DFT results

r²SCAN predicts that the orthorhombic KCuZrS3 (001) surface (space group #63) has a surface energy per unit area of 0.51 J/m2.
r²SCAN predicts that orthorhombic YCrO3 (remark: without LO-TO splitting) has an ω_max(Γ) of 702 cm-1.
r2SCAN+rVV10 predicts that tetragonal HgZn3S4 (space group #121) has a volume per atom of 20.7 A^3/atom.
HSE predicts that tetragonal Ag2ZnSnS4 (space group #121) has a net magnetic moment μ of 0.00 μB/atom.
r2SCAN+U gives orthorhombic Sr7Cu8ZnO16 (space group #42) an E_form of -1.83 eV atom⁻¹.
r²SCAN gives the tetragonal ThGa2 (112) surface (space group #141) a workfunction of 3.96 eV.
r²SCAN predicts that the hexagonal Zr3SiC2 (20-21) surface (space group #194) has a surface energy per unit area of 2.00 J/m2.
HSE gives cubic PtSnS (space group #198) a calculated smallest direct gap of 1.47 eV.
r2SCAN+rVV10 gives orthorhombic Bi2GeO5 (space group #36) a crystal density of 8.24 g/cc, an energy above the convex hull of competing phases of -2 meV per atom and an E_coh per atom of 4.48 eV atom⁻¹.
a calculation of effective masses (r2SCAN on HSE06's structure, without spin-orbit coupling) predicts that Cd3TeS2 (space group Fdd2) has an electron DOS mass of 0.13 m_0, a hole density-of-states effective mass of 0.96 m_0, an average hole effective mass of 0.89 m_0, a closest approach in energy of the next band to the lowest conduction band in the vicinity of the CBM of 1.62 eV, an effective electron mass m_n* in the direction of lowest mass of 0.13 m_0 and a m*_e along the heaviest axis of 0.14 m_0.
r²SCAN predicts that orthorhombic YCoNi (space group #74) has an elongation of the equilibrium morphology of 1.02, a flatness of the equilibrium crystal habit of 1.04, a Wulff area fraction of the main facet family of 22 %, an average surface energy of the equilibrium crystal shape of 1.57 J/m2, a nanoparticle formation energy (size 5 nm) of -0.021 eV atom⁻¹ and a Wulff shape sphericity Ψ of 0.97.
rev-vdW-DF2 gives trigonal Mg2Al2Se5 (space group #164) a crystal density of 3.91 g/cc and an energy above the convex hull of competing phases of 20 meV per atom.